Computed values

An O atom (bonded to 2 Ga and 1 Zn; 2.97 Å from the defect) at an O vacancy holding one H (charge -1; as H on metal; the missing O was bonded to 2 Ga and 1 Zn; nearest metals Ga at 1.8 Å, Zn at 1.9 Å, Ga at 2.7 Å, Ga at 3.1 Å and Ga at 3.4 Å) in a-InGaZnO (In:Ga:Zn = 1:1:4) was studied in HSE06 on r²SCAN geometries (remark: such values missed their lab check; a learned potential made the glass; it may ionize in a larger cell; metals trap two of the electrons, and in HSE06 such forms are almost never as stable as charge +1), where its C_Q(¹⁷O) equals 4.99 MHz.